Simulation summary

We ran LAK with a full core hole on r2SCAN geometries on an O atom (neighbours Zn at 1.91 Å (which has 4 O), Zn at 1.99 Å (4 O), Zn at 2.02 Å (5 O), Zn at 2.03 Å (4 O); 3.3 Å from the defect) at an O vacancy (charge 0; the missing O was bonded to 2 Ga and 1 Zn; nearest metals Ga at 1.3 Å, Ga at 1.5 Å, Zn at 2.6 Å, Zn at 3.1 Å and Zn at 3.1 Å) in amorphous Ga-Zn mixed oxide with a molar Ga-to-Zn ratio of 1:5 (1 eV broadening, energy scale calibrated to ZnO's measured peak) (remark: such values missed their lab check; a learned potential made the glass) and found that its onset energy of the oxygen K-edge NEXAFS spectrum at the 0.25 Mb level is 532.21 eV, its intensity-weighted mean energy of the O K-edge absorption (528–548 eV) is 538.64 eV, its energy of the 1st of 2 peaks in the oxygen K-edge X-ray absorption spectrum is 534.9 eV and its photon energy of O K-edge absorption peak 2 of 2 is 545.8 eV.

We ran r2SCAN with a full core hole on an O atom (neighbours Ga at 1.83 Å (which has 4 O), Ga at 1.85 Å (4 O), Zn at 1.94 Å (4 O)) in low-density amorphous structure of InGaZnO4 at 5.24 grams per cubic centimetre (defect-free, quenched sample 6, 1 eV broadening, energy scale calibrated to ZnO's measured peak) (remark: such values missed their lab check; a learned potential made the glass) and found that its onset energy of the oxygen K-edge NEXAFS spectrum at the 0.25 Mb level is 532.84 eV, its intensity-weighted mean energy of the O K-edge absorption (528–548 eV) is 538.70 eV and its O K-edge absorption peak energy (single peak) is 536.6 eV.

We ran r2SCAN with half a core hole on an O atom (neighbours Ga at 1.82 Å (which has 4 O), Zn at 1.94 Å (4 O), Zn at 1.96 Å (4 O)) in amorphous Ga-Zn mixed oxide with a molar Ga-to-Zn ratio of 1:2 (defect-free, quenched sample 4, 1 eV broadening, energy scale calibrated to ZnO's measured peak) (remark: such values missed their lab check; a learned potential made the glass) and found that its onset energy of the oxygen K-edge NEXAFS spectrum at the 0.25 Mb level is 531.86 eV, its intensity-weighted mean energy of the O K-edge absorption (528–548 eV) is 538.96 eV, its energy of the 1st of 2 peaks in the oxygen K-edge X-ray absorption spectrum is 534.7 eV and its photon energy of O K-edge absorption peak 2 of 2 is 538.9 eV.

We ran r2SCAN with half a core hole on an O atom (neighbours Ga at 1.84 Å (which has 4 O), Ga at 1.85 Å (4 O), Ga at 1.87 Å (4 O)) in amorphous In-Ga-Zn oxide (In:Ga:Zn = 1:4:1) (defect-free, quenched sample 3, 1 eV broadening, energy scale calibrated to ZnO's measured peak) (remark: such values missed their lab check; a learned potential made the glass) and found that its onset energy of the oxygen K-edge NEXAFS spectrum at the 0.25 Mb level is 533.75 eV, its intensity-weighted mean energy of the O K-edge absorption (528–548 eV) is 539.67 eV, its energy of the 1st of 3 peaks in the oxygen K-edge X-ray absorption spectrum is 536.7 eV, its photon energy of O K-edge absorption peak 2 of 3 is 538.9 eV and its position of the 3rd of 3 oxygen K-edge X-ray absorption peaks is 547.1 eV.

We ran r2SCAN with half a core hole on an O atom (neighbours In at 2.06 Å (which has 5 O), In at 2.11 Å (5 O), In at 2.15 Å (5 O)) in amorphous In-Ga mixed oxide with a molar In-to-Ga ratio of 2:1 (defect-free, quenched sample 6, 1 eV broadening, energy scale calibrated to ZnO's measured peak) (remark: such values missed their lab check; a learned potential made the glass) and found that its onset energy of the oxygen K-edge NEXAFS spectrum at the 0.25 Mb level is 530.99 eV, its intensity-weighted mean energy of the O K-edge absorption (528–548 eV) is 538.23 eV, its energy of the 1st of 2 peaks in the oxygen K-edge X-ray absorption spectrum is 533.3 eV and its photon energy of O K-edge absorption peak 2 of 2 is 537.7 eV.

We ran LAK with a full core hole on r2SCAN geometries on an O atom (neighbours Zn at 1.94 Å (which has 4 O), Zn at 2.00 Å (4 O), Zn at 2.09 Å (5 O), In at 2.17 Å (5 O)) in amorphous In-Zn oxide (In:Zn = 1:5) (defect-free, quenched sample 2, 1 eV broadening, energy scale calibrated to ZnO's measured peak) (remark: such values missed their lab check; a learned potential made the glass) and found that its onset energy of the oxygen K-edge NEXAFS spectrum at the 0.25 Mb level is 531.51 eV, its intensity-weighted mean energy of the O K-edge absorption (528–548 eV) is 538.69 eV, its energy of the 1st of 4 peaks in the oxygen K-edge X-ray absorption spectrum is 532.9 eV, its photon energy of O K-edge absorption peak 2 of 4 is 537.3 eV, its position of the 3rd of 4 oxygen K-edge X-ray absorption peaks is 541.3 eV and its position of the 4th of 4 absorption peaks at the O K edge is 543.2 eV.

We ran r2SCAN with a full core hole on an O atom (neighbours Ga at 1.84 Å (which has 4 O), Ga at 1.84 Å (4 O), Ga at 2.08 Å (5 O)) in amorphous In-Ga oxide (In:Ga = 1:5) (defect-free, quenched sample 8, 1 eV broadening, energy scale calibrated to ZnO's measured peak) (remark: such values missed their lab check; a learned potential made the glass) and found that its onset energy of the oxygen K-edge NEXAFS spectrum at the 0.25 Mb level is 532.73 eV, its intensity-weighted mean energy of the O K-edge absorption (528–548 eV) is 538.73 eV, its energy of the 1st of 3 peaks in the oxygen K-edge X-ray absorption spectrum is 534.7 eV, its photon energy of O K-edge absorption peak 2 of 3 is 538.0 eV and its position of the 3rd of 3 oxygen K-edge X-ray absorption peaks is 545.2 eV.

When an O atom (neighbours Ga at 1.87 Å (which has 4 O), Ga at 1.94 Å (4 O), Zn at 2.02 Å (4 O), In at 2.28 Å (6 O)) in amorphous In-Ga-Zn oxide (In:Ga:Zn = 1:3:6) (defect-free, quenched sample 6, 1 eV broadening, energy scale calibrated to ZnO's measured peak) is calculated with LAK with a full core hole on r2SCAN geometries (remark: such values missed their lab check; a learned potential made the glass), the onset energy of the oxygen K-edge NEXAFS spectrum at the 0.25 Mb level is 532.80 eV, the intensity-weighted mean energy of the O K-edge absorption (528–548 eV) is 538.75 eV, the energy of the 1st of 2 peaks in the oxygen K-edge X-ray absorption spectrum is 534.4 eV and the photon energy of O K-edge absorption peak 2 of 2 is 538.0 eV.

We ran r2SCAN with half a core hole on an O atom (neighbours Ga at 1.78 Å (which has 4 O), Ga at 1.79 Å (4 O); 3.12 Å from the defect) at an O vacancy (charge +2; the missing O was bonded to 2 In and 1 Ga; nearest metals In at 2.2 Å, In at 2.3 Å, Ga at 2.8 Å, Ga at 3.3 Å and Ga at 3.5 Å) in amorphous In-Ga mixed oxide with a molar In-to-Ga ratio of 1:2 (1 eV broadening, energy scale calibrated to ZnO's measured peak) (remark: such values missed their lab check; a learned potential made the glass; includes a lasting rearrangement of the glass) and found that its onset energy of the oxygen K-edge NEXAFS spectrum at the 0.25 Mb level is 532.22 eV, its intensity-weighted mean energy of the O K-edge absorption (528–548 eV) is 538.86 eV, its energy of the 1st of 3 peaks in the oxygen K-edge X-ray absorption spectrum is 534.6 eV, its photon energy of O K-edge absorption peak 2 of 3 is 537.3 eV and its position of the 3rd of 3 oxygen K-edge X-ray absorption peaks is 546.5 eV.

We ran r2SCAN with a full core hole on an O atom (neighbours Ga at 1.84 Å (which has 4 O), Ga at 1.86 Å (4 O), Zn at 1.91 Å (4 O)) in amorphous Ga-Zn mixed oxide with a molar Ga-to-Zn ratio of 2:1 (defect-free, quenched sample 1, 1 eV broadening, energy scale calibrated to ZnO's measured peak) (remark: such values missed their lab check; a learned potential made the glass) and found that its onset energy of the oxygen K-edge NEXAFS spectrum at the 0.25 Mb level is 533.00 eV, its intensity-weighted mean energy of the O K-edge absorption (528–548 eV) is 538.60 eV and its O K-edge absorption peak energy (single peak) is 536.4 eV.